Calculated properties

Crystal	Symmetry	System	Method	Result
VFe₂Pt₉	P4/mmm, tetragonal	neutral missing vanadium atom (Va_V), 48 atoms per supercell	r2SCAN+rVV10	DOS near EF (about ±0.4 eV) 0.776 states/eV per atom; spin polarization near the Fermi level -2.10 %; total spin moment per cell 43.05 μB; largest local spin magnetic moment μ_spin 3.638 μB
ZrSe	Cmcm, orthorhombic	-	mBEEF	DOS near EF (about ±0.4 eV) 0.373 states/eV per atom